Formula	Symmetry	System	Method	Remark	Result	experimental value
the gas-phase dissociation TiCl3(OiPr) → TiCl3 + OiPr	-	-	B2GP-PLYP-D3(BJ)//ωB97X-D3(BJ)	not checked against measurements	dissociation energy at 0 K 4.45 eV	-
HCOOH* dissociation to COOH* + H* on Cl/Mo(110) with 8.9 Cl atoms/nm²	-	1.12 nm² cell	rev-vdW-DF2	this method missed its lab check on clean surfaces' barriers; the layer rearranges into a higher form than its reference, and a lower one may exist	energy barrier for the surface reaction from the adsorbed initial state 1.18 eV; reverse activation barrier from the separately adsorbed products 1.04 eV; transition-state level on the energy profile, with the gas-phase reactant as zero 0.94 eV	-
a shorted capacitor of polar (Pca21) Hf0.5Zr0.5O2 (111) between Si-ended CoSi2(111) electrodes	-	6 cation planes thick, ordered alloy, fluorite-type CoSi2 strained to fit the film, abrupt single-domain model, polarization counted from cubic fluorite	r²SCAN+rVV10	not checked against measurements	minor principal strain imposed on the electrode to fit the film (positive in tension) -4.9 %; maximum in-plane principal strain applied to the electrode to match the film (positive for tension) -2.4 %	-
cubic VC	Fm-3m	-	r2SCAN	run without spin, though r2SCAN would give the crystal moments	formation energy per atom -0.58 eV/atom	formation enthalpy -101.78 kJ/mol, or -0.52746 eV/atom (298 K)
Si-for-Rh substitution at the Σ5 (310)[001] symmetric tilt grain boundary in RhAl of CsCl type	-	one solute atom per 0.84 nm²	r2SCAN	not checked against measurements	Rice-Wang change in cleavage work per impurity atom (negative when embrittling), impurity at its minimum-energy site on either cleaved surface -1.01 eV; segregation-induced change in ideal work of fracture per unit area, solute at its most stable site on either fracture surface -0.19 J m⁻²; surface segregation energy from a substitutional site in bulk RhAl, solute at its most stable site on either fracture surface (negative if bound) -3.61 eV	-
amorphous SiO2 with 4.1 F atoms/nm²	-	C atom (in CH3AlCl; bonded to 3 H and Al) of reacted AlMe2Cl (split into CH3AlCl (on O) and CH3 (on Si)), coverage 0.69 per nm²	r²SCAN ΔSCF on r²SCAN+rVV10 geometries	not checked against measurements; one small patch, and a learned potential made the glass; the surface is metastable, as it has a lower form; other products may be lower	C 1s core-level shift (CLS) referenced to C coordinated by 3 H and Al in the free AlMe2Cl molecule -0.54 eV; initial-state part of the C 1s shift (relative to C bonded to 3 H and Al in gaseous AlMe2Cl) 0.11 eV; final-state (screening) part of the C 1s shift (relative to C bonded to 3 H and Al in gaseous AlMe2Cl) -0.65 eV	-
V + Ag system (two neutral atoms in free space)	-	lowest electronic state found, relative to the separate atoms	scalar-relativistic LDA	not checked against measurements	interaction energy at a separation of 1.2 Å 49.21 eV; interaction energy at a separation of 1.3 Å 31.10 eV; interaction energy at a separation of 1.4 Å 19.37 eV; interaction energy at a separation of 1.5 Å 11.80 eV; interaction energy at a separation of 1.6 Å 6.899 eV; interaction energy at a separation of 1.8 Å 1.569 eV	-
amorphous InGaZnO4	-	O atom (bonded to 2 Ga and 2 Zn at 1.82 to 2.35 Å), defect-free, quenched sample 5	LAK on r²SCAN geometries	such values missed their lab check; a learned potential made the glass; the sign means little, as η is near 1	¹⁷O QCC (C_Q) -2.73 MHz	-
gas-phase dissociation BMe3(PH3)⁺ → BMe2(PH3) + CH3⁺	-	-	ωB97M-V//ωB97X-D3(BJ)	not checked against measurements	dissociation energy at 0 K 4.62 eV	-
rhombohedral NiO	R-3m	-	RPBE//rev-vdW-DF2	not checked against measurements; open d shells are described poorly without a U	heat of formation at 298 K from solid nickel and O2 gas at 1 bar, with harmonic phonons -0.518 eV/atom	-
cubic CoSi2	Fm-3m	V_Co×, rich limits set by the pure elements or spontaneous vacancies, ignoring other compounds	r2SCAN	not checked against measurements	defect formation energy (Co-rich) 2.06 eV; defect formation energy (Si-rich) 0.83 eV	-
reaction H2O2 + GeH2F(SiH3) → H2O + GeHF(OH)(SiH3) in aqueous solution	-	undissociated molecules at 1 mol/L in pure water, no explicit solvent	DLPNO-CCSD(T)/CBS//B3LYP-D4 plus ωB97M-V/SMD solvation	checked against only a few measurements	free energy of reaction ΔG_r (T = 25 °C) -388.0 kJ mol⁻¹	-
ScCd7	Cmcm	r2SCAN structure, axes a < c < b	LAK	-	ballistic conductance per unit area across the (111) plane 0.420 ×10¹⁵ S/m²	-
amorphous InGaO_x (In/Ga = 1/2)	-	O atom (bonded to 1 In and 2 Ga at 1.82 to 2.08 Å), defect-free, quenched sample 2	r²SCAN with semicore states	such values missed their lab check; a learned potential made the glass	¹⁷O QCC (C_Q) 4.85 MHz	-
polar Pca2₁ HfO2 with cation-site La and anion-site F fractions of 12.5% and 6.25% respectively	-	stress-free, one quasi-random Hf28La4O60F4 cell, lowest unconstrained path found for polarization reversal in 32 formula units	r²SCAN+rVV10	not checked against measurements	ferroelectric switching barrier 55.6 meV per formula unit	-
first transition state in the aqueous oxidation of the Si-Si bond of SiH2(OH)-SiH2PH2 (a cluster model of phosphorus-doped silicon) by H2O2	-	3 further explicit waters, etchant at 1 mol/L, multistep oxidation; at this point: Si-O forms and H transfer	B3LYP-D4/C-PCM	-	Si–Si_LG distance (LG: leaving group) 2.360 Å; magnitude of the imaginary vibrational frequency 404 cm^-1; silicon–oxygen separation along the forming bond 1.996 Å; ∠(incoming group···central atom–leaving group) 86 degrees	-
AlH2Cl(ads) → AlHCl(ads) + H(ads) on the Cu(111) surface	-	-	rev-vdW-DF2	this method puts whole depositions too far uphill	surface reaction energy ΔE, each adsorbate in its own cell -0.10 eV	-
gaseous MoO2F⁻	-	anion of: fluorodioxomolybdenum	ωB97M-V//ωB97X-D3(BJ)	-	ground-state multiplicity 1	-
cubic Ir	Fm-3m	P bound to a monovacancy, vacancies in equilibrium, under 1 bar of P2, if no compound forms	RPBE on rescaled r²SCAN geometries	not checked against measurements	log₁₀ c_eq (dissolved P atoms per host atom, T = 100 °C) -9.7; log₁₀ c_eq (dissolved P atoms per host atom, T = 400 °C) -6.7; log₁₀ c_eq (dissolved P atoms per host atom, T = 800 °C) -5.3	-
GaF3···N2H4 precursor complex on the gas-phase protolysis pathway to Ga(NH2NH)F2 + HF	-	singlet	ωB97X-D3(BJ)	-	entropy minus the summed entropies of the isolated reactants, all at 1 bar and 298 K -144.5 J/(mol K); Hirshfeld charge of the first reactant fragment -0.34 e	-
B- and P-doped silica glass with B:P:Si = 3:2:14 (simulated as Si28B6P4O75)	-	one CH4 molecule, at one cell's bottleneck, in a ring of 5 Si, 2 B and 7 O atoms, centred 1.98 Å from the nearest atom of the undisturbed glass, closest contact H to O 2.03 Å	r²SCAN+rVV10	not checked against measurements; the glass is a bond-switching model; bonds of the glass change; counted from a lower form of the glass	permeation activation energy E_P (maximum along the most favorable pathway through the glass, measured from the free gas) 1.99 eV; diffusion energy barrier ΔE_diff (top of the easiest pathway through the glass, with the lowest-energy site as zero) 2.27 eV; zero-point energy correction to the permeation barrier 0.16 eV	-
diamond-cubic Ge	-	diffusion of interstitial Au, path: the lowest for long-range travel, charge +1	PBEsol	an unconfirmed saddle; the same calculation in r2SCAN missed its lab check	isotropic part of the saddle-point elastic dipole tensor relative to the orientation-averaged ground state (positive for expansion) -1.2 eV	-
gaseous BN	-	name: boron mononitride	ωB97X-D3(BJ)	-	zero-point energy 0.099 eV; vibrational frequency (harmonic) 1600 cm^-1	-
interstitial oxygen in a stack of amorphous Al2O3 sandwiched between TiN(001) electrodes with 5.2 more O atoms per nm²	-	1.7 Å from the electrode's outer plane at interface 1, 8.6×10¹³ per cm²	LAK	one site in one model; the defect moves or rebonds away from this site; includes another atom's leaving its site; includes a wider rearrangement of the stack; only its sign was checked against measurements	ΔΦ_B,n (> 0 when the effective work function increases) -0.51 eV	-
dissociation of adsorbed CH2CHCHCH into adsorbed CHCHCHCH and H on the N/Ti-terminated TiN(100) surface	-	-	optB88-vdW//rev-vdW-DF2	not checked against measurements	surface reaction energy ΔE, each adsorbate in its own cell 0.97 eV	-
dissociative electron attachment to gas-phase HfF(NH3) yielding F⁻ and Hf(NH3)	-	-	r²SCAN-D4//ωB97X-D3(BJ)	not checked against measurements	thermodynamic threshold energy at 0 K 3.89 eV	-
gaseous RuO2H⁻	-	singlet, anion of: hydridodioxoruthenium	ωB97X-D3(BJ)	-	zero-point energy 0.326 eV	-
lanthanum-doped wurtzite AlN (16.7% of cation sites)	-	(0001) film at +3% biaxial strain, one quasi-random Al40La8N48 cell, single domain	r2SCAN	the same calculation in r2SCAN+rVV10 missed its lab check	effective piezoelectric coefficient d33,f of a clamped film along the film normal 6.20 pm/V	-
monoclinic (P21/c) HfO2 with Sr on 6.25% of the cation sites and compensating vacancies on 3.12% of the O sites, with the dopants filling adjacent cation planes in turn, normal to the polar phase's b axis	-	stress-free, Hf30Sr2O62 cell	LDA	not checked against measurements	relative energy (polar Pca2_1 phase = 0) -19.3 meV per formula unit	-
the gas-phase reaction In(NMe2)3 → InH(NMe2)2 + MeN=CH2	-	-	CCSD(T)//PBE0-D3(BJ)	not checked against measurements	ΔH_rxn at 298 K 80.1 kJ mol⁻¹	-
gaseous Si(iBu)F3	-	name: trifluoro(isobutyl)silane	ωB97X-D3(BJ)	-	zero-point energy 3.616 eV	-
dissociative electron attachment to gas-phase MoCl2Br2 yielding Br⁻ and MoCl2Br	-	-	r²SCAN-D4//ωB97X-D3(BJ)	not checked against measurements	thermodynamic threshold energy at 0 K -0.23 eV	-